Simulation summary

We ran HSE06 on PdICl in R-3, #148 and found that its theoretical direct gap E<sub>g</sub>^dir is 1.73 eV.
We ran HSE06 on Ba2BiO3I in P21 and found that its theoretical direct gap E<sub>g</sub>^dir is 4.82 eV.
When CuNbI<sub>2</sub>Cl<sub>6</sub> in Cm, #8 is calculated with HSE06, the theoretical direct gap E<sub>g</sub>^dir is 1.53 eV.
When Rb<sub>2</sub>KCoF<sub>6</sub> in P-1, #2 is calculated with r2SCAN+U, the theoretical direct gap E<sub>g</sub>^dir is 2.38 eV.
We ran HSE06 on AcAlF<sub>6</sub> in R-3m, #166 and found that its theoretical direct gap E<sub>g</sub>^dir is 9.81 eV, its density is 6.21 g/cc and its E<sub>hull</sub> (compound itself excluded from the hull) is 11 meV/atom.
When LiLa<sub>2</sub>BiO<sub>6</sub> in P2<sub>1</sub>/c, #14 is calculated with r²SCAN, the theoretical direct gap E<sub>g</sub>^dir is 3.18 eV.
When Rb<sub>2</sub>Pt<sub>3</sub>O<sub>4</sub> in R-3m, #166 is calculated with HSE06, the theoretical direct gap E<sub>g</sub>^dir is 3.04 eV.
We ran r²SCAN on Ba<sub>3</sub>MnS<sub>5</sub> in P6<sub>3</sub>/m, #176 and found that its theoretical direct gap E<sub>g</sub>^dir is 1.31 eV.